DFT results

[PET-OMat-S (machine-learned potential)] ordered Sn1.25Si0.75C (P3m1): E_f = 0.49 eV atom⁻¹
[r2SCAN meta-GGA] AuBa (Pnma): E_f = -0.80 eV atom⁻¹
[r2SCAN meta-GGA] Ba2HgP2 (Cmc2_1): E_f = -0.99 eV atom⁻¹
[r2SCAN meta-GGA] Bi3Mg2NaZn2 (R-3m): E_f = -0.23 eV atom⁻¹
[HSE06 hybrid DFT] Mg2SnS2Te (P3m1) (remark: doubtful: it includes the strain energy of another functional's geometry): E_f = -0.93 eV atom⁻¹
[rVV10] C26H12Cl4GaSe14 (P2_1/m): E_f = 0.09 eV atom⁻¹
[DFT-LDA] GeSc2Se4 (C2/m) (remark: doubtful: it includes the strain energy of another functional's geometry): E_f = -1.25 eV atom⁻¹
[r2SCAN meta-GGA] FeGa2Ti2 (P4/mbm): E_f = -0.35 eV atom⁻¹
[MS-B86bl] Co10CuPd (Cm) (remark: doubtful: it includes the strain energy of another functional's geometry): E_f = 0.05 eV atom⁻¹
[RPA@r2SCAN] TiIr2Al5 (I4/mmm): E_f = -0.67 eV atom⁻¹
[GGA-PBEsol] CaPd5AlGa (Cmcm): E_f = -0.73 eV atom⁻¹
[HSE06 hybrid DFT] Al3Te2Se2 (C2/m): E_f = -0.58 eV atom⁻¹
[r2SCAN+SOC] Ca2Cl3Cs2FH2 (Cmcm): E_f = -2.08 eV atom⁻¹
[RPA@r2SCAN] AgPd2Sn (P4/mmm) (remark: doubtful: it includes the strain energy of another functional's geometry): E_f = -0.40 eV atom⁻¹
[DFT-LDA] Cr3Ge2Mo3 (R32) (remark: doubtful: it includes the strain energy of another functional's geometry): E_f = -0.15 eV atom⁻¹
[GGA-PBEsol] Hf4MnPd3 (P4/mmm): E_f = -0.54 eV atom⁻¹
[RPA@r2SCAN] CoB2PbO6 (R-3): E_f = -1.83 eV atom⁻¹
[r2SCAN meta-GGA] Al2O (I41/amd): E_f = -1.21 eV atom⁻¹
[GGA-PBEsol] Au2S3SiTeZn (Cm): E_f = -0.24 eV atom⁻¹
[SevenNet-l3i5 (machine-learned potential)] Ag3CuSe2 (R32): E_f = -0.07 eV atom⁻¹
[r2SCAN meta-GGA] PtS4Ta (P2/m) (remark: doubtful: it includes the strain energy of another functional's geometry): E_f = -0.72 eV atom⁻¹
[PET-OMAD-S (machine-learned potential)] AlGaIn2S4 (P1): E_f = -0.67 eV atom⁻¹
[LAK] N3Nb2V (I4/mmm) (remark: doubtful: it includes the strain energy of another functional's geometry): E_f = -1.07 eV atom⁻¹
[LAK] CuGaNiTi (F-43m): E_f = -0.38 eV atom⁻¹